First-principles data

Q: What does r2SCAN meta-GGA give for CeMgSn [Pnma]?
A: The density is 5.66 g/cm³.

Task: estimate the r2SCAN meta-GGA result for TiNb7B8S8 [P3m1].
Answer: density 5.12 g/cm³, cohesion energy 6.09 eV per atom and DOS at the Fermi level 0.29 per eV per atom

Task: estimate the r2SCAN meta-GGA result for TlSc₂AsS₂ [P3̄m1].
Answer: density 5.34 g/cm³, ΔE vs. competing phases 7 meV/atom and cohesion energy 4.74 eV per atom

Task: estimate the r²SCAN+rVV10 result for KMg2InCl6 [P4/mmm].
Answer: density 2.86 g/cm³ and cohesion energy 3.50 eV per atom

Task: estimate the r2SCAN meta-GGA result for calcium carbodiimide [R3̄m].
Answer: density 2.30 g/cm³, ΔE vs. competing phases -453 meV/atom and cohesion energy 5.84 eV per atom
Experimentally, it has a density of 2.29 g/cm³ (trigonal, 293 K).

Task: estimate the rev-vdW-DF2 result for Li₂PbZn₃Cl₁₂ [P3̄1m].
Answer: density 3.53 g/cm³ and ΔE vs. competing phases 45 meV/atom

Q: What does r²SCAN+rVV10 give for RhSn [Pm3̄m]?
A: The density is 10.99 g/cm³, the cohesion energy is 4.99 eV per atom and the DOS at the Fermi level is 0.718 per eV per atom.

Q: What does r2SCAN meta-GGA give for ZrNiCuSi₂ [P4/nmm]?
A: The density is 6.43 g/cm³, the ΔE vs. competing phases is 13 meV/atom, the cohesion energy is 5.40 eV per atom and the DOS at the Fermi level is 0.41 per eV per atom.

Task: estimate the DFT (PBEsol) result for SmInO3 [R-3].
Answer: density 7.37 g/cm³

Task: estimate the r2SCAN meta-GGA result for BiScO₄ [P2/c].
Answer: density 6.97 g/cm³, ΔE vs. competing phases 23 meV/atom and cohesion energy 5.08 eV per atom

Q: What does r²SCAN+D4 give for Mo₃O₂S₆ [P321]?
A: The density is 4.26 g/cm³ and the ΔE vs. competing phases is 259 meV/atom.

Task: estimate the r2SCAN meta-GGA result for Rb₃K₅Nb₈N₁₆ [Pc].
Answer: density 3.98 g/cm³, ΔE vs. competing phases -1 meV/atom and cohesion energy 5.21 eV per atom